- ScSnS$_2$ (R$\bar{3}$m): r2SCAN+rVV10 modulus of rigidity 22 GPa, Young's modulus of elasticity 60 GPa
- LiLaInNbN$_4$ (I$\bar{4}$): r²SCAN magnetic moment per atom 0.00 μB per atom
- Ta8MoGa2Sn (Cccm), (331) surface: PBEsol surface energy σ 2.20 J/m2
- Hg$_2$CdSe$_2$S (Cmc2$_1$): r2SCAN+rVV10 modulus of rigidity 13 GPa, Young's modulus of elasticity 37 GPa
- TiNbRu$_4$Ga$_2$ (112) (P4/mmm): PBEsol work function φ 4.58 eV
- ScHfIr4BeAl (P4/mmm): PBEsol modulus of rigidity 107 GPa, Young's modulus of elasticity 277 GPa
- LuAgZn$_2$Te$_4$ (R3m): HSE06 with spin-orbit coupling where it matters, over all directions effective mass of electrons 0.51 m₀
- AgAs$_2$ (P2$_1$/c): HSE06 volume 23.0 Å³/atom
- Be$_{12}$SiB$_6$ (P1): r2SCAN, from the optical spectrum plasma frequency ω$_p$ of the free electrons 5.17 eV
- CuZnSeBr (R3m): rev-vdW-DF2 volume 23.2 Å³/atom
- NdDyNi$_3$P$_3$O (P4/nmm): revTPSS D$_{calc}$ 7.54 g/cm3, density of states at the Fermi energy 0.46 per eV per atom
- Mg$_3$MoO$_2$N$_2$ (P6$_3$/mmc): r²SCAN E$_{form}$ -2.04 eV/atom
- Ca4LuO(BO3)3 (Cm): r²SCAN D$_{calc}$ 3.99 g/cm3, energy above the lowest-energy combination of other phases 7 meV atom⁻¹, cohesion energy 6.54 eV/atom
- BeCo$_2$S$_4$ (Fd$\bar{3}$m), temperature: 300: HSE06 largest principal value of the lattice thermal conductivity tensor at 300 K (HSE06, phonon BTE) 53.32 W/(m·K), average lattice thermal conductivity without isotope scattering at 300 K from the Boltzmann transport equation using HSE06 54.74 W/(m·K), four-phonon scattering fraction for heat-carrying phonons at 300 K (BTE, HSE06) 3.4 %, Λ$_{50}$ at 300 K (phonon BTE, HSE06) 190.7 nm, 300 K lattice thermal conductivity (LTC) along a from the Peierls–Boltzmann equation using HSE06 53.32 W/(m·K), HSE06 phonon thermal conductivity in the b direction at 300 K from Boltzmann transport theory 53.32 W/(m·K)
- HfGeO4 (Cmmm), (100) surface: r²SCAN surface energy σ 1.20 J/m2
- Sr$_3$La$_2$Bi$_2$Sc$_2$O$_7$ (I4/mmm): r²SCAN energy width ΔE of the transparent range above the lowest plasmon resonance 1.06 eV, bandwidth of hyperbolic dispersion 1.61 eV, C* (CIE L*C*h) 24, L* colour parameter 39, red–green coordinate a* 21, color coordinate b* -12
- NbSI$_2$ (P1): r2SCAN+D4 bulk modulus K 20 GPa
- Mg$_2$TaN$_3$ (Cmc2$_1$): r2SCAN, for one domain at 0 K absolute c-axis piezoelectric strain coefficient d$_{33}$ 24.5 pC/N
- Sc$_3$C$_4$ (101) (Immm): r²SCAN surface energy σ 1.73 J/m2
- trifluoramine (31$\bar{4}$2) (R3m): r2SCAN+rVV10 surface energy σ 0.08 J/m2
- Cu$_2$In$_3$Ge (P$\bar{4}$m2): r2SCAN, from the Fermi surface directionally averaged Drude plasma energy 6.84 eV
- ZnSnO2 (C2/m): r²SCAN volume 15.3 Å³/atom
- Ba2AuP (P21/m): r2SCAN+rVV10 bulk modulus K 39 GPa
- ilmenite-type zinc metatitanate: r²SCAN volume 10.3 Å³/atom